W3Mo5 (Pmmm), neutral vacant molybdenum site (site 2 of 4), 32-atom simulation cell, W-rich chemical potentials by DFT-r2SCAN (remark: doubtful: it includes the strain energy of another functional's geometry) => defect formation enthalpy ΔHf 3.56 eV
ZrVP (Pnma), neutral vacant vanadium site, pure-element reservoirs, 24-atom supercell by DFT-PBEsol => defect formation enthalpy ΔHf 2.12 eV
MnFe (Pm-3m), neutral iron-on-manganese antisite, 32-atom simulation cell, Fe-rich chemical potentials by DFT-r2SCAN (remark: doubtful) => defect formation enthalpy ΔHf -0.13 eV
GeSi3 (P3m1), neutral vacant silicon site (site 8 of 9), 36-atom simulation cell, Ge-rich chemical potentials by DFT-PBE => defect formation enthalpy ΔHf 3.45 eV
GeSi5N8 (Pm), neutral vacant nitrogen site (site 6 of 8), pure-element reservoirs, 28-atom supercell by SevenNet-0 (machine-learned potential) => defect formation enthalpy ΔHf 5.51 eV
WReO6 (P4/mmm), neutral tungsten-on-rhenium antisite, pure-element reservoirs, 32-atom supercell by PW91 (remark: doubtful: it includes the strain energy of another functional's geometry) => defect formation enthalpy ΔHf -1.91 eV
Ga6AlAs6Sb (P1), neutral vacant gallium site (site 2 of 6), pure-element reservoirs, 28-atom supercell by DFT-PBEsol (remark: doubtful) => defect formation enthalpy ΔHf 3.13 eV
NbMoSe2Te2 (P-6m2), neutral vacant molybdenum site, pure-element reservoirs, 24-atom supercell by PBE+rVV10L (remark: doubtful: it includes the strain energy of another functional's geometry) => defect formation enthalpy ΔHf 2.82 eV
MoNiSi (F-43m), neutral molybdenum-on-silicon antisite, pure-element reservoirs, 24-atom supercell by MACE-MPA-0 (machine-learned potential) => defect formation enthalpy ΔHf 1.96 eV
CdZn4SSe4 (Cm), neutral Se interstitial, 30-atom cell, from the pure elements by MACE-MPA-0 (machine-learned potential) => defect formation enthalpy ΔHf 1.52 eV
CdSbSe3, neutral vacant antimony site in a sheet, pure-element reservoirs, 30-atom supercell by DFT-PBEsol (remark: doubtful) => defect formation enthalpy ΔHf 1.53 eV
In3As2Sb (P3m1), neutral arsenic-on-antimony antisite, pure-element reservoirs, 24-atom supercell by DFT-PBEsol (remark: doubtful) => defect formation enthalpy ΔHf -0.32 eV
InGa2As3 (P3m1), neutral vacant gallium site (site 1 of 2), pure-element reservoirs, 24-atom supercell by PET-MAD-S 1.6 (machine-learned potential) => defect formation enthalpy ΔHf 3.69 eV
Li4TiO4 (Cmcm), neutral interstitial oxygen, pure-element reservoirs, 36-atom supercell by DFT-PBE => defect formation enthalpy ΔHf 0.99 eV
rock-salt ZrN (Fm-3m), neutral Zr vacancy, 32-atom cell, N-rich by DFT-r2SCAN (remark: doubtful) => defect formation enthalpy ΔHf -0.97 eV
Ti6AlTlN2 (Fm-3m), neutral vacant aluminum site, pure-element reservoirs, 40-atom supercell by optB86b-vdW (remark: doubtful: it includes the strain energy of another functional's geometry) => defect formation enthalpy ΔHf 2.79 eV